DFT results

tetragonal Ru2IrSi3 (P4/mmm, no. 123), neutral ruthenium vacancy defect, 24-atom supercell, referenced to the pure elements; TPSS (remark: doubtful: it includes the strain energy of another functional's geometry); formation energy E_f: 1.85 eV
trigonal Ag2TeI6 (P-31m, no. 162), sheet, 1L nanosheet; r2SCAN; conduction band minimum below the vacuum level: 4.21 eV
Hf3Co4Si4 (Immm); r2SCAN; lattice parameter along the a axis: 3.733 Å; b-axis lattice constant: 6.404 Å; lattice parameter c: 12.52 Å; volumetric mass density: 9.803 g/cc; average nearest-neighbor distance ⟨dNN⟩: 2.414 Å; mean nearest-neighbour (NN) distance of hafnium for a coordination number of 6: 2.722 Å
orthorhombic LaYSc2O6 (Pmn2_1, no. 31); vdW-DF; computed maximum gap around the Fermi energy: 4.223 eV; computed electronic gap between occupied and empty levels: 4.223 eV
tetragonal ScRhCoSi2 (I-4m2, no. 119), neutral silicon-on-cobalt antisite, 25-atom simulation cell; MS-B86bl; DOS within ~0.4 eV of EF: 0.450 states/eV per atom
Zr3O2 (R-3c); PBEsol; elastic constant C33: 291.1 GPa; elastic constant C44: 119.1 GPa; Poisson's ratio from the Hill-averaged bulk and shear moduli: 0.262; longitudinal sound velocity vl (polycrystalline): 6.852 km s⁻¹; isotropic aggregate VS: 3.891 km s⁻¹; elastic-constant Debye temperature TD: 534.4 K
monoclinic VPt3S3Se5 (Cm, no. 8); r2SCAN (remark: doubtful: it includes the strain energy of another functional's geometry); formation energy per atom: -0.52 eV atom⁻¹
Si3C4 (Imm2), Ga substituting for Si (site 6 of 6), 16.7% Ga; GFN1-xTB (tight binding); DOS within ~0.4 eV of EF: 0.111 states/eV per atom
orthorhombic Mo2S3Te (Pmm2, no. 25), neutral hydrogen interstitial, 24-atom simulation cell; r2SCAN+rVV10; largest displacement magnitude among host-lattice atoms: 0.039 Å
tetragonal LaTi2Ga4 (I4/mmm, no. 139); PET-MAD-S 1.6 (machine-learned potential); volume per atom: 18.6 A^3/atom
hexagonal ScAgAl (P-62c, no. 190); HSE06; volume per atom: 18.8 A^3/atom
Pd8Al (I4/mmm), (001) surface, 7.7 Å film; HSE06; DOS within ~0.2 eV of EF: 0.704 states/eV per atom
α-cesium perrhenate, (001) surface, thickness t = 7.3 Å; r2SCAN; average nearest-neighbor distance ⟨dNN⟩: 1.958 Å; z_max − z_min of the slab's atomic positions: 5.490 Å; smallest interatomic separation: 1.738 Å
orthorhombic strontium orthostannate (Sr2SnO4) (Cmce, no. 64), bismuth at the tin position, on 1 of 4 sublattice sites; r2SCAN; net spin magnetic moment per cell: 1 μ_B; largest local spin magnetic moment μ_spin: 0.196 μ_B
tetragonal Cr4NiGaS8 (I-4m2, no. 119); PBEsol+DMFT; largest long-lived d-shell local moment in the paramagnetic state: 3.086 μ_B; largest unscreened (instantaneous) d-shell local moment: 3.315 μ_B
CaAgAsO4 (I-4), (100) surface, 13.9 Å film; r2SCAN; conduction band minimum below the vacuum level: 3.87 eV